crystal & system & method & remark & result \\
\hline
aqueous [Cr(NH$_{3}$)(OH)(H$_{2}$O)$_{4}$]²⁺ ion & octahedral, quartet & ωB97M-V/SMD//B3LYP-D4 with 12 explicit outer waters & - & net intrinsic atomic orbital charge of the outer-sphere water molecules 0.51 e \\
BH$_{3}$ adsorbed on the hydroxylated (0001) surface of α-Al$_{2}$O$_{3}$, with 15.3 bridging OH groups per nm² & coverage 0.73 per nm², intact & r2SCAN+rVV10 & not checked against measurements; counts from the monomer, though the vapour can be largely dimers & E$_{ad}$ (negative values indicate attraction to the surface) -1.70 eV \\
hydroxylated monoclinic HfO$_{2}$(001) with 7.6 bridging OH/nm² & reaction O-H* + TaCl5 → O-TaCl4* + HCl (first ligand exchange), 1.06 nm² cell & RPBE//r2SCAN+rVV10 & not checked against measurements & E$_{ads}$ before reaction (negative = bound) 0.08 eV; E(separated products, best site found) − E(separated reactants) -0.39 eV \\
amorphous mixed oxide of indium, gallium and zinc in the atomic proportions 1:4:1 & Ga atom (bonded to 5 O; 2.78 Å from the defect) at an O vacancy holding two H (charge 0; as two H on metals; the missing O was bonded to 3 Ga; nearest metals Ga at 1.8 Å, Ga at 2.0 Å, Ga at 2.4 Å, Ga at 2.8 Å and Zn at 3.2 Å) & r2SCAN & not checked against measurements; a learned potential made the glass; with the core hole its sign may differ & initial-state contribution to the Ga 1s binding energy shift from the average over Ga atoms in the defect-free film 0.04 eV; initial-state contribution to the Ga 1s binding energy shift, referenced to the same atom with no defect present -0.12 eV \\
V vacancy on Al/V-terminated D022 Al3V(112) & ideal cut & RPBE & not checked against measurements; uses lower magnetic states in which it wasn't relaxed; this ideal face wouldn't be stable in equilibrium & effective energy of formation at 300 °C with respect to the bulk stoichiometric crystal 0.20 eV \\
tetragonal (P42/nmc) HfO2 with Mg on 6.25% of the cation sites and compensating vacancies on 3.12% of the O sites & stress-free, one quasi-random Hf30Mg2O62 cell & r2SCAN+rVV10 & this method missed its lab check; the tetragonal cell is distorted, and is tetragonal only on average & mean static dielectric constant at fixed strain 33.8; lowest principal static dielectric constant at constant strain 19.3; ε$_{2}$^S (static, ε$_{1}$^S ≤ ε$_{2}$^S ≤ ε$_{3}$^S, principal values) 30.8; maximum principal value of the clamped static dielectric tensor (constant strain) 51.3 \\
gas-phase dissociative electron attachment e⁻ + GaHMeCl → GaMeCl + H⁻ & - & ωB97M-V//ωB97X-D3(BJ) & not checked against measurements & thermochemical threshold E$_{th}$(0 K) 2.55 eV \\
gas-phase dissociation InCl2(NHtBu)⁺ → InCl2⁺ + NHtBu & - & ωB97M-V//ωB97X-D3(BJ) & not checked against measurements; the ion is at best metastable & 0 K dissociation energy 2.52 eV \\
otherwise clean Si(001)-2×1, with its top three layers of Ge & reaction H* + H* → H2(g) (recombinative desorption) at the two atoms of one dimer (Ge-H and Ge-H), 2.36 nm² cell & r2SCAN+rVV10 & this method missed its lab check on barriers; a higher saddle may lie on the way; other bonds change too; the surface rearranged as it relaxed & E$_{a}$ 1.98 eV; activation energy of the reverse reaction starting from the adsorbed products 0.85 eV \\
CH3NH adsorbed on Ru/Si-terminated CsCl-type RuSi(110) & - & r2SCAN+rVV10//rev-vdW-DF2 & the same calculation in rev-vdW-DF2 missed its lab check & energy of formation from CH$_{4}$(g), NH$_{3}$(g) and H$_{2}$(g) 0.63 eV \\
hydrogenated amorphous SiCN with 39 atomic percent hydrogen (simulated as Si$_{36}$N$_{22}$C$_{28}$H$_{54}$) & reaction Si-CH3 + HBr → Si-Br + CH4 of one molecule with one Si-CH3 bond, at one 1.86 Å bond picked as typical, with the attacked Si bonded to 2 N and 2 C, and the leaving C to 3 H and 1 Si at angles of 110°, 111° and 112° to the bond & transition-state theory on r2SCAN+rVV10 & not checked against measurements; the glass is a bond-switching model; may be several orders of magnitude too high; no tunnelling or back reaction & log10 rate coefficient (s⁻¹, molecule already at the bond, 25 °C) -9.9; log₁₀ of the pseudo-first-order rate constant per bond in s⁻¹, in equilibrium with gas at 1 bar and 25 °C -13.2 \\
pristine Pt(111) & reaction Hf(NMe2)4 → C8H23HfN4* + H* (by C-H scission; Hf(NMe2)4 = tetrakis(dimethylamido)hafnium) at a full inhibitor layer of acetylacetone (enol) (bound by Hacac → C5H7O2* + ½ H2; 2.4 per nm²), 1.67 nm² cell & r2SCAN+rVV10 & - & length of the reacting C–H bond in the transition-state structure 1.38 Å; length of the reacting H–Pt bond in the transition-state structure 1.77 Å; length of the reacting C–Pt bond in the transition-state structure 3.28 Å \\